At the TASK level, As(S) (next to 2 Au) in AuLaS₂ (Pc) (1-in-16 replacement) (remark: doubtful: the result may have an error that comes from the set-up or the analysis) shows a largest spin moment on one atom of 0.342 μB.
According to r2SCAN+SOC, Al(Si) in Sc₃SiC (Pm-3m) (1-in-7 replacement) (remark: doubtful: it includes the strain energy of another functional's geometry) has a substitution energy of 0.25 eV.
At the HSE06 hybrid DFT level, Cu(Zn) in ZnCdO₂ (I-42d) (1-in-8 replacement) (remark: doubtful: it includes the strain energy of another functional's geometry) shows a substitution energy of 2.45 eV.
At the HSE06 hybrid DFT level, Sr3In2As4 (C2/m) shows a lattice constant a of 14.77 Å, a lattice constant b of 4.377 Å, a lattice constant c of 11.32 Å, a density of 4.729 g/cm³, a mean distance to the nearest neighbour of 2.777 Å and a β of the conventional cell of 130.5 °.
At the r2SCAN+rVV10 level, In₄AgZr₅ (P4/mmm) shows a volume of 21.2 Å³ per atom.
At the HSE12s level, GaPd₆Zr (P4/mmm) shows a density of states within about 0.4 eV of the Fermi level of 0.199 states/eV per atom.
At the HSE06 hybrid DFT level, a (010) slab of GaNi₄Ta (C2/m) (11.7 Å slab) shows a work function of 4.64 eV.
At the PET-MAD-S 1.6 (machine-learned potential) level, a (010) slab of In₂IrCa (Cmcm) (10.4 Å slab) shows a surface energy of 0.81 J/m².
According to r2SCAN meta-GGA, a (001) slab of NiPt₆Co₅ (Immm) (11.3 Å slab) (remark: doubtful: it includes the strain energy of another functional's geometry) has a surface energy of 2.12 J/m².
According to DFT (PBEsol), V(Cd) (q = 0) (site 3 of 5) in ZnCd₅Se₅Te (Pmm2) (24-atom cell, μ_i = μ_i(pure element)) has a formation energy of 2.37 eV.
According to MACE-MPA-0+D3(BJ) (machine-learned potential), Zn₂SeTe (Cm) (remark: without LO-TO splitting) has a highest zone-center phonon frequency of 214 cm⁻¹.
According to r2SCAN meta-GGA, In₈AuAg₃ (P422) has a bulk modulus of 63 GPa.
At the rVV10 level, V(Se) (q = 0) (site 6 of 7) in W₃TaSe₇Te (P3m1) (48-atom cell, μ_i = μ_i(pure element)) shows a formation energy of 3.14 eV.
At the r2SCAN meta-GGA level, V(Ge) (q = 0) in a sheet of AlGeTe₃ (40-atom supercell) (remark: doubtful: the moment doesn't fit the electron count, so bands are partly filled on this k-mesh) shows a net spin moment of the cell of 1.007 μB and a largest spin moment on one atom of 0.075 μB.
According to HSE06 hybrid DFT, AgCuTi₂Zr₂ (P4mm) has a computed band gap of 0.00 eV.
According to r2SCAN+rVV10, a (100) slab of tetragonal Ni₃Ta (7.2 Å slab) has a work function of 4.74 eV.
According to r2SCAN meta-GGA, the (11-20) surface of FrYO2 (P63/mmc) (5.3 Å film) has an ionization potential of 2.84 eV.
According to r2SCAN meta-GGA, V(Co) (q = 0) in cubic Laves phase Co₂Sc (Sc-rich environment, 24 atoms per supercell) has a formation energy of 1.58 eV.
At the PET-OMAD-S (machine-learned potential) level, SnWS₃Te (Imm2) (remark: without LO-TO splitting) shows a highest zone-center phonon frequency of 387 cm⁻¹.
At the TM level, SnZrSe₄ (C2/m) shows a density of states within about 0.2 eV of the Fermi level of 0.217 states/eV per atom.
According to r2SCAN meta-GGA, CdMgSe₂ (Cm) has a lattice constant a of 15.75 Å, a lattice constant b of 4.282 Å and a lattice constant c of 10.16 Å.
According to WC, Y substituting for Ba in Ba2SrTeO6 (R-3) (1 in 8) (remark: doubtful: it includes the strain energy of another functional's geometry) has a substitution energy of 0.35 eV.
According to HSE06 hybrid DFT, NiCoTiZrGe₂ (Pm) has a density of states within about 0.4 eV of the Fermi level of 0.433 states/eV per atom and an energy of mixing from Zr2CoNiGe2 and Ti2CoNiGe2 in the Pmc21 structure of 17.40 meV/atom.
At the r2SCAN meta-GGA level, Sn(Nb) in high-temperature tetragonal niobium oxyphosphate (1-in-4 replacement) shows a computed widest gap near the Fermi level of 3.482 eV and a computed gap between filled and empty levels of 0.000 eV.